Computed values

Q: What does PET-OMAD-S (machine-learned potential) give for Zr4AgCu (space group C2/m)?
A: The ΔHf is -0.11 eV/atom.

Task: estimate the MACE-MPA-0+D3(BJ) (machine-learned potential) result for PbBi2TiO6 (space group R3).
Answer: ΔHf -1.90 eV/atom